Computed values

CuAu-ordered AlGaAs₂, interstitial ruthenium atom, ordered alloy
functional: DFT (r2SCAN)
nearest-neighbour Ru–Al distance, charge state +2: 2.59 Å
nearest-neighbour Ru–Ga distance, charge state +1: 2.56 Å
nearest-neighbour Ru–Ga distance, charge state 0: 2.53 Å
nearest-neighbour Ru–Ga distance, charge state -2: 2.43 Å